DFT results

| compound | symmetry | theory | result |
|---|---|---|---|
| Ru2ZrAl | Fm-3m | DFT (r2SCAN) | electrons per atom (filled shells, Ru 4d) 7.5; band centre from the Fermi level (filled shells, Ru 4d) -1.98 eV; electrons per atom (filled shells, Zr 4d) 2.9; band centre from the Fermi level (filled shells, Zr 4d) -2.50 eV; electrons per atom (filled shells, Al 3p) 2.1; band centre from the Fermi level (filled shells, Al 3p) -2.99 eV |
| Ga5SnTi4 | P4/m, tetragonal | DFT (r2SCAN) | calculated band gap with spin-orbit coupling 0.00 eV |
| Pt2Ta3Ti3 | R32, rhombohedral | DFT (r2SCAN) | quadrupole coupling size (Ta) 1878 MHz; highest NQR line (Ta) 402 MHz |
| Au3Mg2Zn2 | Cmmm, orthorhombic | DFT (r2SCAN) | electrons per atom (filled shells, Au 5d) 9.8; band centre from the Fermi level (filled shells, Au 5d) -5.07 eV; electrons per atom (filled shells, Zn 3d) 10; band centre from the Fermi level (filled shells, Zn 3d) -7.59 eV |
| CCr2Ge2Y2 | C2/m, monoclinic | DFT (r2SCAN) | field gradient Vzz (Y) 1.47 ×10²¹ V/m²; field gradient's asymmetry (Y) 0.98; field gradient Vzz (Cr) -3.05 ×10²¹ V/m²; field gradient's asymmetry (Cr) 0.39; quadrupole coupling size (Cr) 11.1 MHz; highest NQR line (Cr) 5.67 MHz |
| MnO8PbSe2 | R32, rhombohedral | r2SCAN+U | field gradient Vzz (Pb) 5.52 ×10²¹ V/m²; field gradient's asymmetry (Pb) 0.00; field gradient Vzz (Mn) -3.31 ×10²¹ V/m²; field gradient's asymmetry (Mn) 0.00; quadrupole coupling size (Mn) 26.4 MHz; highest NQR line (Mn) 7.91 MHz |
| Co3SnTi2 | P-3m1, trigonal | DFT (r2SCAN) | shear modulus 96.2 GPa; Young's modulus 243 GPa; Poisson ratio 0.26; density 7.88 g/cm³; hydrostatic bulk modulus 168 GPa; universal anisotropy index 0.20 |
| Na4PbS4 | P-421c | DFT (r2SCAN) | volume 24 Å³/atom |
| MgN2Nb | I41/amd, tetragonal | DFT (r2SCAN) | nearest neighbours (Mg–N) 2.15 Å; nearest neighbours (Nb–N) 2.15 Å |
| NaUF5·H2O | P21/c | r2SCAN+U | electrons per atom (filled shells, H 1s) 0.3; band centre from the valence band top (filled shells, H 1s) -7.71 eV; electrons per atom (filled shells, F 2p) 5.5; band centre from the valence band top (filled shells, F 2p) -4.34 eV |
| Ge3La2Ni4P | P4mm, tetragonal | DFT (r2SCAN) | states at the Fermi level 0.62 per eV per atom |
| La4NiPt3 | Pmm2 | DFT (r2SCAN) | formation energy -1.0 eV/atom |
| Ag2O12Te3Ti | C2/m, monoclinic | DFT (r2SCAN) | hole mass (at 2° from c) 0.85 m_e; hole mass (at 2° from the normal to the bc plane) 5.2 m_e; hole mass (along b) 8.8 m_e |
| AgCa3Sn | Cmcm, orthorhombic | DFT (r2SCAN) | unscreened plasma energy of free electrons 2.81 eV; least unscreened plasma energy over polarisations 2.24 eV; lowest plasmon 10.57 eV; plasmonic quality −ε1/ε2 at 633 nm 0.68; sunlight absorbed by an opaque piece 42 %; daylight through a 10 nm film 43 % |
| Sm2MnGa6 | Fm-3m | DFT (r2SCAN) | states at the Fermi level 0.25 per eV per atom |
| Cu3SiTe4 | I-42m, tetragonal | r2SCAN+rVV10 | states at Fermi level with spin-orbit coupling 0.47 per eV per atom |